* hydrolytic cleavage of the Si–N bond of Si(OH)2-NH in the cyclic silicon nitride cluster Si(OH)2NH(SiH2NH) by aqueous acid (H3O⁺), 3 additional explicit H₂O, etchant at 1 mol L⁻¹, associative reaction path: LC-ωPBE-D3(BJ)/SMD//B3LYP-D4 (remark: this method missed its lab check; in ωB97M-V/SMD it lies below a neighboring minimum, so is no barrier from that side) Gibbs energy of the second transition state relative to the separated reactants (Si-N breaks and H transfer, 25 °C) -29.5 kJ/mol
* a free-standing (101) film of 8 cation layers cut from polar orthorhombic (Pca21) ZrO2, polar axis c, with 1 × (OH⁻ added on the positive face and H⁺ added on the negative face) per 37 Å² cell: one-shot HSE06 on r2SCAN+rVV10 orbitals and geometries (remark: not checked against measurements) surface energy (mean of both faces, relative to the crystal and free H2O at 0 K) 1.16 J/m2, energy relative to the bulk monoclinic (P21/c) phase and free H2O at 0 K 396.5 meV per cation, energy of the crystal that it was cut from relative to the bulk monoclinic (P21/c) phase 62.4 meV per cation, energy change from the bare film (per pair of charges put on the faces, taking up H2O, negative if favorable) -2.894 eV
* an isolated pair of neutral Ge and Hf atoms, lowest electronic state found, head-on collision, by centre-of-mass energy: scalar-relativistic CCSD(T) (remark: not checked against measurements; lacks spin-orbit coupling, which matters here) distance of closest approach (at 30 eV) 1.391 Å, distance of closest approach (at 100 eV) 1.124 Å
* Zn-doped wurtzite Al0.67Sc0.33N with 18.8% cation substitution and compensating N vacancies on 6.25% of N sites, stress-free, single Al23Sc16Zn9N45 special quasirandom structure, lowest-barrier path found without constraints for polarization reversal in 48 formula units: r2SCAN+rVV10 (remark: not checked against measurements) switching barrier 27.0 meV per formula unit
* Ir(111)-(2×2)-O (θ = 1/4, fcc sites), S atom (bonded to 3 Ir of the surface) of reacted COS (split into CO (on Ir) and S (on Ir)), 0.98 nm⁻² coverage: r2SCAN ΔSCF on r2SCAN+rVV10 geometries (remark: its lab check passed, but had no case like this; other products may be lower) core-level S 2p3/2 binding energy (from the Fermi level, calibrated to one measured line) 162.03 eV
* an N dangling bond (backed by two Ga and one Al) near the interface of Si3N4 on the polar faces of Al0.25Ga0.75N, 1.0 Å into the Al0.25Ga0.75N from interface 2, the N face, (000-1), of Al0.25Ga0.75N against Si3N4, Fermi level at the VBM of Al0.25Ga0.75N, against H2 molecules: r2SCAN (remark: one site in one model; the defect moves or rebonds away from this site; not checked against measurements) formation energy from the H-passivated site (charge -1) 2.40 eV
* Ga,Nb co-doped antipolar orthorhombic Pbca HfO2 with 12.5% Ga and 12.5% Nb on the cation sites, fully relaxed, single Hf24Ga4Nb4O64 SQS: r2SCAN+rVV10 effective coordination number of Ga 5.8, mean bond length of Ga 2.048 Å, effective coordination number of Hf 6.8, mean bond length of Hf 2.127 Å, effective coordination number of Nb 6.6, mean bond length of Nb 2.044 Å
* O2 on Ge(100)(2×1) with a single OH and a single H on each dimer, the OH groups aligned on one side of the row, coverage 0.78 per nm², reacted: 2 of its O on 1 Ge, inserted into a surface bond, and in the surface 1 Ge-Ge bond opened: rev-vdW-DF2//r2SCAN+rVV10 (remark: not checked against measurements; other products may be lower) reactive adsorption energy from the gas (negative if exothermic) -1.59 eV
* anatase-type TiO2 doped with 1 Ti-site Al and 1 O-site Cl per 16 formula units, most stable arrangement identified, P1 cell fully relaxed at 0 GPa: r2SCAN+rVV10 (remark: not checked against measurements) shortest lattice constant 3.757 Å, middle lattice constant 3.826 Å, longest lattice constant 9.517 Å, volume per formula unit 34.20 Å³, largest displacement from an ideal site 0.69 Å
* gaseous MoFCl3, name: trichlorofluoromolybdenum: ωB97X-D3(BJ) Hirshfeld charge on the Mo atom 0.71 e, Hirshfeld charge on the F atom -0.23 e, Hirshfeld charge on each Cl atom -0.16 e, Hirshfeld spin population on the Mo atom 1.54, Hirshfeld spin population on the F atom 0.08, Hirshfeld spin population on each Cl atom 0.13
* amorphous indium zinc oxide with an atomic In:Zn ratio of 1:3, O atom (bonded to 4 Zn; 3.61 Å from the defect) at interstitial H (charge -1; as H on metal; nearest metals Zn at 1.7 Å, Zn at 1.7 Å, Zn at 2.5 Å, Zn at 2.7 Å and Zn at 2.8 Å): r2SCAN (remark: not checked against measurements; a learned potential made the glass; usually not the lowest form at this charge; without the cell's charged background, about 0.2 eV higher per unit of positive charge; with the core hole its sign may differ) initial-state O 1s binding-energy shift (relative to its element's mean in the defect-free film) -0.01 eV, initial-state O 1s binding-energy shift (relative to the same atom without the defect) -0.19 eV
* S vacancy near the interface of amorphous SiO2 on single-layer MoS2, z = 1.5 Å into the ML MoS2 from interface 2, site with 3 Mo nearest neighbours: HISS (remark: one site in one model; a nearby site is lower; the defect moves or rebonds away from this site; not converged with the cell's size; a broken-symmetry spin state; the same calculation in HSE06 missed its lab check) transition level above valence band of monolayer MoS2 (0/-1) 1.17 eV, transition level above valence band of monolayer MoS2 (-1/-2) 2.07 eV
* amorphous indium gallium oxide with an atomic In:Ga ratio of 3:1, O atom (neighbours In at 2.08 Å (which has 4 O), In at 2.09 Å (5 O), In at 2.63 Å (6 O); 3.28 Å from the defect) at an O vacancy (charge 0; the missing O was bonded to 3 In and 1 Ga; nearest metals In at 1.9 Å, In at 2.2 Å, In at 2.5 Å, Ga at 3.1 Å and Ga at 3.5 Å): r2SCAN with half a core hole (remark: such values missed their lab check; a learned potential made the glass; it may ionize in a larger cell; includes a lasting rearrangement of the glass) shift of the onset of the O K-edge absorption (relative to the same atom without the defect) -1.16 eV, shift of the centroid of the O K-edge absorption (relative to the same atom without the defect) -0.07 eV
* SiH3F* dissociation into SiH2F* and H* on the Si-terminated C49-TiSi2(021) surface (a < c < b): RPBE//rev-vdW-DF2 energy of the transition state relative to the gas-phase reactant 0.41 eV
* one Cu atom on defect-free freestanding single-layer 1T-ZrS2: HSE06+rVV10 on r2SCAN+rVV10 geometries (remark: the same calculation in r2SCAN+rVV10 missed its lab check) binding energy (at its deepest site, against the free atom, positive if bound) 2.70 eV
* Ta4AlC3 [P63/mmc, no. 194], r²SCAN geometry: HSE06 + Boltzmann transport with a constant mean free path (remark: not checked against measurements) transverse orbital magnetoresistance Δρ/ρ (averaged over three axes, with field times mean free path at 100 T nm) 2.1 %, transverse orbital magnetoresistance Δρ/ρ (averaged over three axes, with field times mean free path at 1000 T nm) 48 %, longitudinal orbital magnetoresistance Δρ/ρ (averaged over three axes, with field times mean free path at 100 T nm) 1.0 %, longitudinal orbital magnetoresistance Δρ/ρ (averaged over three axes, with field times mean free path at 1000 T nm) 16 %
* hydroxylated monoclinic HfO2 (-111) facet with 2.3 terminal OH and 2.3 μ-OH groups per nm², C atom (in C9H24HfN3; bonded to 3 H and N; one of 3 alike) of the adsorbed product of the step O-H* + Hf(NEtMe)4 → O-Hf(NEtMe)3* + HNEtMe, 0.76 nm⁻² coverage: PBEsol ΔSCF on r2SCAN+rVV10 geometries (remark: not checked against measurements; the product may have lower forms) core-level C 1s binding-energy shift (relative to C bonded to 3 H and N in gaseous Hf(NEtMe)4) -0.07 eV
* an O vacancy with added 2 H near the interface of amorphous HfO2 on amorphous In3GaZn2O8, 0.5 Å into the amorphous In3GaZn2O8 from interface 2: HSE06 (remark: one site in one model; not checked against measurements) binding energy (positive if bound) relative to 2 free H atoms (charge 0 before and after) 4.44 eV
* amorphous Si3N4 with 4.3 NH2 and 4.3 NH per nm², reaction N-H* + Mo(MeCp)(CO)2(NO) → N-Mo(CO)2(NO)* + MeCpH (Mo(MeCp)(CO)2(NO) = dicarbonyl(methylcyclopentadienyl)(nitrosyl)molybdenum) at a full inhibitor layer of acetic acid (bound by AcOH + NH2* → C2H3O2* + NH3; 4.3 per nm²), less one molecule per cell,, 1.16 nm² cell: r2SCAN+rVV10 (remark: not checked against measurements; its edge-sharing tetrahedra may be unusually reactive; one patch of a glass that a learned potential made; the slab has a lower form) transition-state energy (relative to the separated reactants) 1.44 eV, activation barrier (from the adsorbed state) 2.31 eV, shift of the transition-state energy by the inhibitor (inhibited less uninhibited surface, each at its best site) 0.82 eV, reaction energy (from the separated reactants to the adsorbed products) 1.03 eV, reaction energy (from the separated reactants to the separated products) 1.00 eV
* c-silicon, vanadium at an interstitial site, +2 charge state, S = 3/2, nearly tetrahedral (Td) symmetry: DD-PBE0 on HSE06 geometries net spin on all the Si atoms 0.85 electrons, net spin on all the V atoms 2.15 electrons
* amorphous 10:1:1 indium-gallium-zinc oxide, H atom (neighbours In at 1.90 Å (which has 5 O), In at 2.25 Å (4 O); nearest O at 2.71 and 2.80 Å) at an O vacancy holding one H (charge +1; as H on metal; the missing O was bonded to 3 In; nearest metals In at 2.1 Å, In at 2.3 Å, In at 2.4 Å, In at 2.9 Å and Zn at 3.2 Å): HSE06 on r2SCAN geometries (remark: such values missed their lab check, which had only other elements; a learned potential made the glass) quadrupole coupling C_Q of ²H 0.033 MHz, field-gradient asymmetry η 0.65
* amorphous 3:2:1 indium-gallium-zinc oxide, O atom (bonded to 2 In, 1 Ga and 1 Zn; to 2 In and 1 Ga without the defect; 3.16 Å from the defect) at an O vacancy (charge 0; the missing O was bonded to 2 In, 1 Ga and 1 Zn; nearest metals Zn at 1.7 Å, Ga at 1.7 Å, In at 2.6 Å, In at 3.0 Å and In at 3.7 Å): r2SCAN (remark: not checked against measurements; a learned potential made the glass; with the core hole its sign may differ) initial-state O 1s binding-energy shift (relative to its element's mean in the defect-free film) 0.33 eV, initial-state O 1s binding-energy shift (relative to the same atom without the defect) -0.02 eV
* NiSi (nickel monosilicide) [Pnma, no. 62], randomly distributed substitutional Si on Ni sites, 12.0 defects per 100 lattice sites, i.e. 24% of the Ni sublattice: PBEsol (remark: many defects may have changed form on relaxing; a cell changed shape, which a film might not allow) density of states at the Fermi level 0.35 states/(eV atom)
* polar orthorhombic (Pca21) HfO2 with uncompensated vacancies on 4.69% of the O sites, stress-free, Hf32O61 cell, uniform polarization reversal with the polar and spacer layers swapping roles: r2SCAN+rVV10 mean travel of the anions relative to the cations 0.579 Å, effective charge of an anion over its travel -2.04 e